Cu2InScO4 [P2/m] by DFT-PBE (remark: doubtful) => hole mass (harmonic mean over directions) 3.312 m_e
MoSeTe [P-6m2] by r2SCAN+D3(BJ) => hole mass (harmonic mean over directions) 0.983 m_e, shear modulus (Hill average) 33.80 GPa, Young's modulus (Hill average) 81.53 GPa, elastic constant C11 157.4 GPa, elastic constant C12 37.22 GPa
MgGeAs2 [I-42d] by WC => hole mass (harmonic mean over directions) 0.110 m_e, shear modulus (Hill average) 23.74 GPa, Young's modulus (Hill average) 62.22 GPa, elastic constant C11 82.04 GPa, elastic constant C12 41.28 GPa
MgCdZnS3 [P3m1] by PW91 (remark: doubtful) => hole mass (harmonic mean over directions) 0.665 m_e
Sc2In2AlN5 [Imm2], [100], [010] shear strain component = +4.5% by DFT-PBE => hole mass (harmonic mean over directions) 0.464 m_e, energy relative to the unstrained cell 10.62 meV/atom, shear stress 6.509 GPa
CuFeHf2O6 [R3] by LDA+U (remark: doubtful) => hole mass (harmonic mean over directions) 2.234 m_e
half-Heusler TaFeSb by GLLB-SC => hole mass (harmonic mean over directions) 0.909 m_e
ordered W0.25Mo0.75Te2 [Imm2], pressure: 3 GPa by rev-vdW-DF2 => hole mass (harmonic mean over directions) 0.752 m_e
BiSc2F9 [Cmmm] by DFT-PBE (remark: doubtful) => hole mass (harmonic mean over directions) 0.644 m_e
α-silicon nitride, +0.5% (0001) biaxial strain by DFT-PBEsol => hole mass (harmonic mean over directions) 1.364 m_e
BaCaHf2O6 [P4/mmm] by DFT-PBE (remark: doubtful) => hole mass (harmonic mean over directions) 1.225 m_e
Ba4Hf2ZrTiO12 [I4mm], ε_[100] = -1.5%, uniaxial by DFT-PBE (remark: doubtful) => hole mass (harmonic mean over directions) 1.256 m_e